First-principles data

When the reaction Al(N(CH3)2)3* + Ni(tmeda)Cl2* → Al(N(CH3)2)3Cl* + Ni(tmeda)Cl* on Al-terminated NiAl(100) (tmeda: tetramethylethylenediamine) is calculated with r2SCAN+rVV10//rev-vdW-DF2 (remark: this method puts whole depositions too far uphill), the surface reaction energy ΔE, each adsorbate in its own cell is -0.12 eV. We ran optB88-vdW//rev-vdW-DF2 on H loss from adsorbed HCOOH to give COOH* and H* on Ir(211) after preadsorption of 1.6 C5H5 per nm² (surface cell area 1.82 nm²) (remark: not checked against measurements) and found that its surface reaction energy ΔE, each adsorbate in its own cell is -1.04 eV. When the conversion of adsorbed WF6 and adsorbed hydrogen into adsorbed WF5 and adsorbed HF on W(110) is calculated with optB88-vdW//rev-vdW-DF2 (remark: this method puts whole depositions too far uphill; an adsorbed state has a lower form, perhaps behind a barrier), the surface reaction energy ΔE, each adsorbate in its own cell is -0.22 eV. We ran HSE06-D3(BJ)//r2SCAN+rVV10 on the etch step (*Ge)2(*GeH)Ge• + Cl2(g) → (*Ge)2(*GeH)GeCl + Cl(g) (the dangling bond taking Cl from Cl2) on hydrogen-passivated Ge(100)-2×1 surface with one hydrogen atom on each dimer atom (1.28 nm² surface cell) (remark: not checked against measurements; other bonds change too; without the halogen atom's spin-orbit coupling) and found that its energy of the separated products relative to the separated reactants is -1.20 eV and its energy change on forming the adsorbed products from the separated reactants is -2.80 eV. When the ligand-dissociation step Rh(CH3C(O)CHC(CH2)O)* ⟶ Rh* + CH3C(O)CHC(CH2)O* at the Rh(100) surface is calculated with r2SCAN+rVV10//rev-vdW-DF2 (remark: this method puts whole depositions too far uphill), the surface reaction energy ΔE, each adsorbate in its own cell is -0.01 eV. When the reaction Se-Se + HCl → Se-Cl + H-Se of one molecule with one Se-Se bond in a-GeSe2 (minimum from a search over such bonds) is calculated with r2SCAN+rVV10 (remark: this method missed its lab check on reaction energies; a learned potential made the glass; the attacked bond doesn't fully break), the product-state energy with the free molecule plus empty glass as the zero of energy (negative = more stable) is 0.16 eV. We ran RPBE//r2SCAN+rVV10 on the reaction Si2H6 → SiH3* + SiH3* (dissociative adsorption) on pristine Ta(110) surface (1.23 nm² surface cell) (remark: not checked against measurements; other bonds change too) and found that its E(product) − E(separated reactants) is -3.96 eV. We ran ωB97M-V//r2SCAN+rVV10 on the etch step (*Br)2(*O)2(*OH)Zn → the surface without it + ZnBr2(g) (ZnBr2 leaving; once the site has reacted with 2 HBr) on bare wurtzite ZnO(10-10) (1.34 nm² cell) (remark: not checked against measurements) and found that its overall reaction energy to the desorbed products is 3.13 eV and its E_des(product) is 2.97 eV. We ran rev-vdW-DF2 on the reaction Ru(chd)(CO)3* → Ru(chd)(CO)2* + CO* on Ru/Si-terminated CsCl-type RuSi(110) (chd: 1,3-cyclohexadiene) (remark: this method puts whole depositions too far uphill) and found that its surface reaction energy ΔE, each adsorbate in its own cell is -1.20 eV. When the reaction O-H* + In(NMe2)3 → O-In(NMe2)2* + HNMe2 (first ligand exchange) on hydroxylated β-Ga2O3 substrate, (010) face, OH site density 5.8 nm^-2 (terminal) and 5.8 nm^-2 (bridging) (1.37 nm² surface cell) is calculated with r2SCAN+rVV10 (remark: not checked against measurements), the overall reaction energy, from separated reactants to separated products is -1.75 eV, the reaction energy from separated reactants to separated products, best site found is -2.84 eV, the pre-desorption reaction energy, from separated reactants to adsorbed products is -1.86 eV and the energy required to desorb the gaseous product is 0.11 eV. We ran r2SCAN+rVV10//rev-vdW-DF2 on the reaction HfH(NH2)CpCl* → HfH(NH2)Cl* + (Cp)* on Hf/N-terminated HfN(100) (remark: this method puts whole depositions too far uphill) and found that its surface reaction energy ΔE, each adsorbate in its own cell is 0.77 eV. When the reaction Ge-S + H2S → Ge-SH + H-S of one molecule with one Ge-S bond in a-GeS2 (average of 3 typical bonds) is calculated with r2SCAN+rVV10 (remark: this method missed its lab check on reaction energies; a learned potential made the glass), the product-state energy with the free molecule plus empty glass as the zero of energy (negative = more stable) is 0.33 eV. When the etch step (*N)2(*NH)SiF + HF(g) → (*N)2SiF2···*NH2 (HF adding across the Si-N back bond (to *NH)) on amorphous Si3N4 with 4.3 F and 4.3 NH per nm² (at the Si that starts bonded to F at 1.59, N at 1.69, N at 1.80 and N at 1.84 Å, 1.16 nm² cell) is calculated with RPBE//r2SCAN+rVV10 (remark: not checked against measurements; its edge-sharing tetrahedra may be unusually reactive; one patch of a glass that a learned potential made; one site of one small amorphous model; other bonds change too; the surface is metastable, as it has a lower form), the energy change on forming the product from the separated reactants is -2.61 eV. We ran r2SCAN+rVV10//rev-vdW-DF2 on the reaction ZrHCp2Cl* → ZrCp2Cl* + H* on Al-terminated D023-ZrAl3(110) (remark: this method puts whole depositions too far uphill) and found that its surface reaction energy ΔE, each adsorbate in its own cell is 0.24 eV. We ran optB88-vdW//rev-vdW-DF2 on the reaction Ru(tmm)(CO)3* + O* → Ru(CO)3* + CH2C(CH2)CH2O* on Ru(10-11) (tmm: trimethylenemethane) (remark: this method puts whole depositions too far uphill; a ligand is bound by another atom than usual) and found that its surface reaction energy ΔE, each adsorbate in its own cell is 0.49 eV. When I elimination from adsorbed SiI3N(CH3)2 to adsorbed SiI2N(CH3)2 on Si-terminated ZrSi2(021) (lattice axes c < a < b) is calculated with optB88-vdW//rev-vdW-DF2 (remark: not checked against measurements), the surface reaction energy ΔE, each adsorbate in its own cell is -1.62 eV. We ran rev-vdW-DF2 on Ni(cyclo[C(CHCH3)CHCHCHCH])* → Ni* + cyclo[C(CHCH3)CHCHCHCH]* on Al-terminated Ni2Al3(10-11) (remark: this method puts whole depositions too far uphill) and found that its surface reaction energy ΔE, each adsorbate in its own cell is 0.60 eV. When the reaction AlH(Cp)* → AlH* + (Cp)* on Al/Cu-terminated η2-CuAl(001) (axes b < c < a) is calculated with r2SCAN+rVV10//rev-vdW-DF2 (remark: this method puts whole depositions too far uphill), the surface reaction energy ΔE, each adsorbate in its own cell is -0.23 eV. When SiH2Br2(ads) → SiH2Br(ads) + Br(ads) on tetragonal MoSi2(110) (Mo/Si termination) is calculated with RPBE//rev-vdW-DF2 (remark: not checked against measurements), the surface reaction energy ΔE, each adsorbate in its own cell is -0.29 eV. We ran optB88-vdW//rev-vdW-DF2 on the surface reaction CHC(O)CCHCHC_ads → CCHCHCCO_ads + CH_ads over Pt(111) (remark: not checked against measurements) and found that its surface reaction energy ΔE, each adsorbate in its own cell is -0.65 eV. We ran RPBE//r2SCAN+rVV10 on the reaction MoO2Cl2 → MoO2Cl* + Cl* (dissociative adsorption) on bare bixbyite In2O3(111) (1.78 nm² cell) (remark: not checked against measurements; the product has a lower form) and found that its E(product) − E(separated reactants) is -1.29 eV and its reaction energy at the most stable site found, from separated reactants to product is -1.38 eV. We ran r2SCAN+rVV10 on the reaction O-Mn(iPr-amd)* + NH3 → O-Mn(NH2)* + HiPr-amd (co-reactant's ligand exchange; following O-H* + Mn(iPr-amd)2 → O-Mn(iPr-amd)* + HiPr-amd; the grafted Mn is bonded to one O and one OH of the surface; iPr-amd = N,N'-diisopropylacetamidinato) on α-cristobalite SiO2(101) with 4.9 single silanols per nm² (1.63 nm² cell) (remark: not checked against measurements; other bonds change too) and found that its overall reaction energy, from separated reactants to separated products is -0.05 eV. When the reaction (O)2Zr(NEtMe)2* + H2O → (O)2Zr(NEtMe)(OH)* + HNEtMe (co-reactant's ligand exchange; following O-H* + Zr(NEtMe)4 → O-Zr(NEtMe)3* + HNEtMe and then O-H* + O-Zr(NEtMe)3* → (O)2Zr(NEtMe)2* + HNEtMe; the grafted Zr is bonded to four O of the surface) on hydroxylated monoclinic ZrO2(-111), with 4.5 bridging OH per nm² (1.33 nm² cell) is calculated with r2SCAN+rVV10 (remark: not checked against measurements; the reference surface relaxed to a lower form), the reaction energy from separated reactants to separated products, best site found is -0.62 eV. We ran r2SCAN on r2SCAN+rVV10 geometries on the reaction P-O + CH3OH → P-OCH3 + H-O of one molecule with one P-O bond in PSG with a cation fraction P/(P + Si) of 1/9 (model Si32P4O74) (for one representative 1.58 Å P–O bond, attacked P coordinated by 4 O, leaving O by 2 P, P–O–P angle 132°) (remark: the same calculation in r2SCAN+rVV10 missed its lab check on reaction energies; the glass is a bond-switching model) and found that its product-state energy with the free molecule plus empty glass as the zero of energy (negative = more stable) is 0.30 eV. When the reaction Al(N(CH3)2)Cl2* → Al(N(CH3)2)Cl* + Cl* on Al/Cu-terminated θ-CuAl2(101) is calculated with RPBE//rev-vdW-DF2 (remark: this method puts whole depositions too far uphill), the surface reaction energy ΔE, each adsorbate in its own cell is 0.10 eV. When SiHI2* → SiI2* + H* on O-precovered, Si-terminated Mo3Si(110) (5.9 O/nm²) (surface cell area 1.35 nm²) is calculated with optB88-vdW//rev-vdW-DF2 (remark: not checked against measurements; the layer rearranges into a higher form than its reference, and a lower one may exist; an adsorbed state may be short-lived), the surface reaction energy ΔE, each adsorbate in its own cell is 0.55 eV. We ran RPBE//rev-vdW-DF2 on the reaction Al(CH3)3* → Al(CH3)2* + CH3* on Al-terminated γ-TiAl(110) precovered with 4.4 N(CH3)2 per nm² (surface cell area 1.37 nm²) (remark: this method puts whole depositions too far uphill; an adsorbed state may be short-lived; it may split as it lands; the layer rearranges into a higher form than its reference, and a lower one may exist) and found that its surface reaction energy ΔE, each adsorbate in its own cell is 1.22 eV. When the reaction SiH3* → SiH2* + H* (decomposition of an adsorbed fragment; the group's H moves to a surface P atom that is three or more bonds from its site, and its Si atom bonds to a surface In atom that is two bonds from its site) at two bonded surface atoms (In-SiH3 and P-H) on otherwise bare InP(110) (1.47 nm² surface cell) is calculated with HSE06-D3(BJ)//r2SCAN+rVV10 (remark: not checked against measurements), the energy change of the reaction is 0.61 eV and the reaction energy to the product, at the best site found is 0.29 eV. We ran r2SCAN+rVV10 on the reaction Si-CH3 + H2S → Si-SH + CH4 of one molecule with one Si-CH3 bond in porous low-k organosilicate glass (SiCOH) with two methyl groups per three Si atoms (simulated as Si27C18O45H54) (attack on Si bonded to 3 O and 1 C, cleaving one 1.84 Å bond to C that carries 3 H and 1 Si, at 109°, 111° and 113° to that bond, site chosen for low product energy) (remark: this method missed its lab check on reaction energies; the glass is a bond-switching model) and found that its reaction energy ΔE (from the isolated molecule and bare glass, byproduct released as gas, negative if favorable) is -0.74 eV. When the ligand transfer Cl* + CF3COOH → CF3COO* + HCl, which hands CF3COO to a top Hf atom (originally bonded to 4 O and 3 Cl) on chlorinated monoclinic HfO2(-111), with 9.2 Cl per nm² (1.31 nm² cell) is calculated with RPBE//r2SCAN+rVV10 (remark: not checked against measurements; a far lower form of the product probably exists; includes the strain of a crowded layer; the product has a lower form), the net reaction energy including product desorption, relative to the separated reactants is 0.78 eV and the E_des(product) is -0.02 eV. We ran rev-vdW-DF2 on SiH2CH3* → CH3* + SiH2* on Si/Ti-terminated Ti5Si3(0001) (remark: not checked against measurements; the program warned about an electronic state) and found that its surface reaction energy ΔE, each adsorbate in its own cell is -0.19 eV. We ran RPBE//rev-vdW-DF2 on the conversion of adsorbed BH3 and adsorbed iodine into adsorbed BH2 and adsorbed HI on Cu(111) (remark: not checked against measurements) and found that its surface reaction energy ΔE, each adsorbate in its own cell is 1.85 eV.